Simulation summary

t-ZrO2 (101) slab in vacuum (P42/nmc, 6 cation layers), indexed on a 3.6 × 3.6 × 5.2 Å cell, bare, doped with 1 Ti for Zr per 45 Å² cell, dopants in the second cation layer | r²SCAN on r²SCAN+rVV10 geometries (remark: not checked against measurements) | energy to dissolve rutile TiO2 in the host and precipitate monoclinic ZrO2 0.158 eV per Ti | doping-induced change in the vacuum level difference (dopant-side surface minus opposite surface) 0.01 eV